When CuMg2V2O8 (space group P21/c) (element: Cu) is calculated with PBEsol+U+V (U and V by linear response), the highest PBEsol+U+V on-site magnetic moment is 0.73 Bohr magnetons.
When LiCr$_2$Mo$_3$O$_{12}$ (space group #2) (element: Mo) is calculated with PBEsol+U+V (U and V by linear response), the highest PBEsol+U+V on-site magnetic moment is 2.52 Bohr magnetons.
When double perovskite Ba$_2$MnMoO$_6$ (space group #225) (element: Mn) is calculated with PBEsol+U+V (U and V by linear response), the highest PBEsol+U+V on-site magnetic moment is 4.24 Bohr magnetons.
When MgNi$_4$O$_8$ (space group #166) (element: Ni) is calculated with PBEsol+U+V (U and V by linear response), the highest PBEsol+U+V on-site magnetic moment is 1.69 Bohr magnetons.
When CaFe$_3$Si$_4$O$_{12}$ (space group #5) (element: Fe) is calculated with PBEsol+U+V (U and V by linear response), the highest PBEsol+U+V on-site magnetic moment is 3.49 Bohr magnetons.
We ran PBEsol+U+V (U and V by linear response) on γ-Fe$_2$WO$_6$ (element: Fe) and found that its highest PBEsol+U+V on-site magnetic moment is 3.90 Bohr magnetons.
When V$_3$MoO$_6$ (space group #146) (element: V) is calculated with PBEsol+U+V (U and V by linear response), the highest PBEsol+U+V on-site magnetic moment is 1.65 Bohr magnetons.
We ran PBEsol+U+V (U and V by linear response) on MgMo$_2$O$_4$ (space group #227) (element: Mo) and found that its highest PBEsol+U+V on-site magnetic moment is 1.73 Bohr magnetons.